Si–O bond cleavage in Si(OH)₂F-OH by H2O in the aqueous phase, +3 explicit H2O, pure H2O, associative by PBE0-D3(BJ)/SMD//B3LYP-D4 (remark: this method missed its lab check; in ωB97M-V/SMD it lies below a neighboring minimum, so is no barrier from that side) => Gibbs energy of the third transition state relative to the separated reactants (H transfer, 25 °C) 37.6 kJ/mol
wurtzite Al₀.₇₅Sc₀.₂₅N co-doped with Ca (2.08% of cation sites) and Si (2.08% of cation sites), 0 GPa, one Al₃₄Sc₁₂SiCaN₄₈ quasirandom supercell, spatially uniform +P to −P switching through P6_3/mmc by LDA (remark: the same calculation in r2SCAN+rVV10 missed its lab check; real films switch at far lower fields) => intrinsic coercive field from the path's steepest slope (forward) 14.1 MV/cm, intrinsic coercive field from the path's steepest slope (backward) 13.1 MV/cm
CH2CH(CH2)O adsorbed on Ir(100) by RPBE//rev-vdW-DF2 (remark: the same calculation in rev-vdW-DF2 missed its lab check) => formation energy (against CH4(g), H2O(g) and H2(g)) 3.46 eV
Ge(110), with one F on each top Ge atom, etch step (*Ge)(*GeF)2GeF + HF(g) → (*GeF)2GeF2 + *GeH (HF breaking the Ge-Ge back bond), 1.36 nm² cell by r2SCAN+rVV10 (remark: its k-points omit Γ, so the gap may be too wide) => highest occupied level of the slab (before the step, relative to vacuum) -7.59 eV, lowest unoccupied level of the slab (before the step, relative to vacuum) -5.52 eV
bare Mo(110), one impact of a neutral 50 eV Ar atom, incident at 55° from the normal, on a line that passes 1.26 Å from Mo at the top and 1.00 Å from Mo at the top, slab at 0 K, depths below the host's highest atom, negative above it by r2SCAN molecular dynamics (remark: one trajectory, not a mean) => kinetic energy of the slab (at 26 fs) 0.02 eV, kinetic energy of the slab (at 30.4 fs) 0.15 eV, kinetic energy of the slab (at 40.1 fs) 5.91 eV, kinetic energy of the slab (at 45.5 fs) 9.17 eV, kinetic energy of the slab (at 51.7 fs) 16.42 eV, kinetic energy of the slab (at 68.1 fs) 9.42 eV
amorphous In-Ga oxide (In:Ga = 1:5), Ga atom (bonded to 4 O at 1.82 to 1.96 Å), defect-free, quenched sample 5 by r2SCAN with semicore states (remark: such values missed their lab check; a learned potential made the glass) => quadrupole coupling C_Q of ⁷¹Ga 22.2 MHz
amorphous Ga-Zn oxide (Ga:Zn = 1:2), O atom (bonded to 2 Ga and 2 Zn; 3.06 Å from the defect) at an O vacancy holding two H (charge +2; as one H on metal and a hydroxyl; the missing O was bonded to 4 Zn; nearest metals Zn at 1.8 Å, Zn at 1.9 Å, Zn at 2.1 Å, Zn at 2.4 Å and Zn at 3.4 Å) by r²SCAN (remark: such values missed their lab check; a learned potential made the glass) => quadrupole coupling C_Q of ¹⁷O 2.01 MHz, field-gradient asymmetry η 0.88
wurtzite GaN in P6₃mc, hexagonal, complex of Be at the Ga position and a N-site vacancy, charge state +1, total spin 1/2, approximate point group C3v by PBEsol on HSE06 geometries (remark: this charge is never the stable one) => net spin on all the Be atoms 0.03 electrons, net spin on all the Ga atoms 0.61 electrons, net spin on all the N atoms 0.36 electrons
wurtzite ZnO co-doped with Li (25% of cation sites) and In (25% of cation sites), 0 GPa, one Zn₂₄Li₁₂In₁₂O₄₈ quasirandom supercell, spatially uniform +P to −P switching through P6_3/mmc by r2SCAN+rVV10 => mean travel of the anions relative to the cations 1.046 Å, effective charge of an anion over its travel -1.98 e
a-InGaZnO (In:Ga:Zn = 4:1:1), O atom (bonded to 4 In; 3.70 Å from the defect) at interstitial H (charge +1; as a hydroxyl; nearest metals Zn at 2.4 Å, Ga at 2.5 Å, In at 2.6 Å, In at 2.8 Å and In at 2.9 Å) by HSE06 on r2SCAN geometries (remark: such values missed their lab check; a learned potential made the glass) => quadrupole coupling C_Q of ¹⁷O -2.50 MHz
amorphous Ga-Zn-O with Ga:Zn = 1:1, Zn atom (with a share of the trapped electrons; neighbours O at 1.95, 2.08 and 2.13 Å; nearest metal Ga at 2.40 Å; 1.39 Å from the defect) at an O vacancy (charge 0; the missing O was bonded to 2 Ga and 1 Zn; nearest metals Zn at 1.4 Å, Ga at 1.7 Å, Ga at 3.0 Å, Ga at 3.1 Å and Ga at 3.4 Å) by HSE06 on r2SCAN geometries (remark: such values missed their lab check; a learned potential made the glass; the sign means little, as η is near 1) => quadrupole coupling C_Q of ⁶⁷Zn -21.6 MHz, field-gradient asymmetry η 0.97
IrO2 in P42/mnm, rutile-type structure, in shear on (010) along [001], other stresses relaxed by r²SCAN (remark: run without spin, though a magnetic state lies lower at the highest stress; past the peak, where the crystal may have given way) => strain normal to the plane (at 42.9% shear strain) 5.5 %
SiH₂Cl₂ + CH₃C(O)OH → SiHCl₂OC(CH₃)(O) + H₂ (gas-phase protonolysis) by ωB97X-D3(BJ) => Si-O distance (new bond in the first product) 1.67 Å, Si-O Mayer bond order (new bond in the first product) 1.14, Hirshfeld charge on the Si in the first product 0.41 e, H-H distance (new bond in the second product) 0.76 Å, H-H Mayer bond order (new bond in the second product) 1.00
bixbyite In₂O₃, Zn at an interstitial site, in the q = +2 charge state by r2SCAN + T-matrix (remark: not checked against measurements; the defect's scattering is probably a little low; a charged defect's resonance can depend on the cell's size) => lowest resonant phonon-scattering frequency (sharp or broad, from the scattering phase shifts) 2.0 THz
wurtzite Al₀.₆₇Sc₀.₃₃N(0001) capacitor with short-circuited Mo(110) electrodes, 8 cation planes thick, ordered alloy with zigzag chains of the rarer cation, bcc Mo strained to fit the film, abrupt single-domain model, with Sc in place of all the outermost cations at its top interface, polarized away from the top interface by r2SCAN+rVV10 (remark: not checked against measurements; carriers spilled into the film in r2SCAN+rVV10, so barriers and fields reflect a pinned band edge, not the interface) => shift of the top interface's electron barrier from the stoichiometric interface's -1.53 eV
gaseous SeMe(NHtBu), name: (tert-butylamido)(methyl)selenium by PBE0-D3(BJ)//ωB97X-D3(BJ) (remark: not checked against measurements; the ion is at best metastable) => adiabatic ionization energy 7.16 eV, adiabatic electron affinity (the anion is in loosely held pieces) -0.02 eV, anion vertical detachment energy (the anion is in loosely held pieces) 2.20 eV
splitting of surface-bound C₂H₂ into surface-bound CHC and H on the Al/Rh-terminated (110) face of RhAl already carrying 15.8 adsorbed aluminum atoms per square nanometer, simulation cell of 1.01 nm² in the surface plane by harmonic transition-state theory on RPBE//rev-vdW-DF2 (remark: the surface itself rearranges; an adsorbed state may be short-lived) => log10 of the backward rate constant in s⁻¹ (300 °C, per site at unit coverages) 5.1
amorphous HfO2 on monolayer MoS2, O atom (bonded to 4 Hf at 2.09 to 2.39 Å; 4.6 Å from the defect's centre; 5.1 Å into the amorphous HfO2 from the other interface) at an O vacancy (charge +2; 4.2 Å into the amorphous HfO2 from the interface) in a stack by r2SCAN ΔSCF on HSE06+D3(BJ) geometries (remark: atoms' shifts narrowly missed their lab check; one small model of the interface) => core-level O 1s binding-energy shift (relative to the same atom without the defect) 0.50 eV
interstitial oxygen near the interfaces of SiO₂ on the polar basal faces of 4H-SiC, 3.1 Å into the amorphous SiO2 from interface 1, the Si face, (0001), of 4H-SiC against SiO2, bonded to 1 O + 1 Si at charge 0, bonded to 2 Si at charge -2 by TASK (remark: one site in one model; shallow levels aren't counted) => stable charge with the Fermi level at the VBM of 4H-SiC 0.00 e, stable charge with the Fermi level at the CBM of 4H-SiC -2 e
Co(CO)₃(NO)/CoAl(110) adsorption system (Al/Co-terminated, 4.4 CH₃/nm² preadsorbed), simulation cell of 0.91 nm² in the surface plane by rev-vdW-DF2 (remark: the layer rearranges into a higher form than its reference, and a lower one may exist) => shortest bond from adsorbate Co to surface Co 2.46 Å, shortest bond from adsorbate Co to surface Al 2.77 Å, shortest bond from adsorbate C to surface Co 1.81 Å, shortest bond from adsorbate N to surface Al 1.84 Å, shortest bond from adsorbate N to surface Co 1.86 Å, shortest bond from adsorbate O to surface Al 1.83 Å
(101) face of alpha-cristobalite SiO₂ carrying 4.9 hydroxyls per square nanometre as single silanols, Zr atom (in C13H17O4Zr; bonded to O and 6 C, and to O of the surface) of the adsorbed product of the step O-Zr(MeCp)2(OMe)* + O3 → O-Zr(MeCp)(OMe)(MeCpO3)* (earlier: Zr(MeCp)2Me(OMe) binds at O-H and loses Me as CH4), at a coverage of 0.61/nm² by r2SCAN+rVV10 (remark: the product may have lower forms) => bond length Zr-O 2.00 Å, shortest bond length Zr-C 2.30 Å, longest bond length Zr-C 2.54 Å, bond length Zr-O (to the surface) 1.96 Å, height above the adsorbate-free surface's top heavy atom 1.9 Å
MgZnO₂ in space group Pmc2₁ with 3.12% Nb substitution on the Mg sublattice, 6.6×10²⁰ cm⁻³, ordered alloy, periodic dopants in charge state q = 0, undoped lattice parameters from r2SCAN, w/o SOC by r²SCAN (remark: not checked against measurements; one dopant per cell can't show mixed charge states) => number of free electrons per dopant 1
β-Si₃N₄, complex of B at the Si position and C at the N position, N site with Si coordination number 3 and average bond distance 1.73 Å, supercell moment 1 μB for charge +1, 0 μB for charge 0 by DD-r2SCAN (remark: other motions may carry the capture; from an extrapolated curve; such barriers missed their lab check, and real ones can be far lower) => Marcus capture barrier (electron capture at charge +1) 1.37 eV
clean (111) surface of palladium, surface Pd atom (bonded to 9 Pd, and to Si of the adsorbate; 0.1 Å above the adsorbate-free surface's top heavy atom; Pd-Pd 2.73 to 2.80 Å, Pd-adsorbate Si 2.61 Å) beside reacted SiH2Cl2 (split into Cl2Si (on Pd) and 2 × H (on Pd)), at a coverage of 0.95/nm² by r2SCAN ΔSCF on r2SCAN+rVV10 geometries (remark: its lab check passed, but had no case like this; other products may be lower) => core-level Pd 3d5/2 binding energy (from the Fermi level, calibrated to one measured line) 335.11 eV, core-level Pd 3d5/2 binding-energy shift (relative to the substrate's own line) 0.02 eV, initial-state part of the Pd 3d5/2 shift (relative to the substrate's own line) -0.24 eV, final-state (screening) part of the Pd 3d5/2 shift (relative to the substrate's own line) 0.26 eV